Calculated properties

Crystal	Symmetry	Method	Remark	Formation enthalpy [eV/atom]
Pt₆Pd₂Ru	Immm, no. 71	DFT (PBEsol)	doubtful	0.0
Zn4As	Pm-3m	DFT (r2SCAN)	-	0.6
KAgPbSe2	P2/c	DFT-LDA	doubtful: it includes the strain energy of another functional's geometry	-0.5
AlCoFe	P6₃/mmc, no. 194	DFT (r2SCAN)	doubtful	-0.2
RuY	P6₃/mmc, no. 194	PET-OMat-S (machine-learned potential)	-	-0.2
Ta4AuHgC2	P-6m2	MS-B86bl	-	-0.4
Mn₄Co₃Fe₂	C2/m, no. 12	SevenNet-0 (machine-learned potential)	-	0.0
Hf₂Lu₂O₇	C2/m, no. 12	DFT (r2SCAN)	-	-3.8
TaNbNiAl5	Pmm2	SCAN	doubtful: it includes the strain energy of another functional's geometry	-0.4
PbPdBr₆	R3̄m, no. 166	DFT-LDA	doubtful: it includes the strain energy of another functional's geometry	-0.8
Cu₂Pd₄YSi	R3̄m, no. 166	DFT (PBEsol)	-	-0.5
YPd4Cu2Ga	R-3m	DFT (PBEsol)	-	-0.5